Crystal, Symmetry, System, Functional, Remark, Result
C₂₆H₈Br₂F₁₄N₂O₄, "P-1, #2", 0.5 GPa, r2SCAN+rVV10, -, theoretical smallest direct gap 1.912 eV
CdMoN₂, "P6₃mc, #186", "ε_[0001] = -1.5%, uniaxial", r²SCAN, -, lattice constant a 2.975 Å; lattice constant c 12.41 Å; density 8.254 g/cm³; mean distance to the nearest neighbour 2.101 Å; shortest distance from Mo to its first shell of neighbours 2.077 Å; longest distance from Mo to its first shell of neighbours 2.128 Å
Ti₄NiGaN₂, "P-6m2, #187", -, GGA-PBEsol, -, theoretical band gap 0.00 eV
MnCoPd₂Ni₂, "P2/m, #10", "ε_[010] = -0.75%, uniaxial", r²SCAN, -, magnetic moment 1.30 μB/atom
Y₂ZnSi, "P4/mmm, #123", -, SevenNet-0 (machine-learned potential), -, shear modulus (Hill average) 18.11 GPa; Young's modulus (Hill average) 49.96 GPa; elastic constant C11 91.96 GPa; elastic constant C12 50.56 GPa; elastic constant C13 62.89 GPa; elastic constant C33 84.26 GPa
Ti₃MoC₄, "R-3m, #166", -, HSE, -, density of states within about 0.2 eV of the Fermi level 0.185 states/eV per atom
Al₄Zr₂C₅, "R-3m, #166", "ε_[1-100] = +0.5%, uniaxial", GGA-PBEsol, -, "density of states within about 0.4 eV of the Fermi level 0.174 states/eV per atom; energy relative to the unstrained cell 0.293 meV/atom; uniaxial stress, positive in tension 1.639 GPa"
WSi7C8, P3m1, -, HSE, doubtful: it includes the strain energy of another functional's geometry, formation energy -0.14 eV/atom
CdMgSeTe, "R3m, #160", -, GGA-PBEsol, doubtful, mean electronic relative permittivity 6.671; long-wavelength refractive index (mean over directions) 2.583
Sc5PdSn4, P4/mmm, -, PET-OMAD-S (machine-learned potential), without LO-TO splitting, highest zone-center phonon 228 cm-1
silicon diselenide, "P-3m1, #164", -, evGW0@r2SCAN, -, theoretical smallest direct gap 2.069 eV
In₂BiTe, "P4/mmm, #123", -, HSE, -, elastic constant C13 19.43 GPa; elastic constant C33 107.1 GPa; elastic constant C44 17.16 GPa; Poisson's ratio (Hill average) 0.297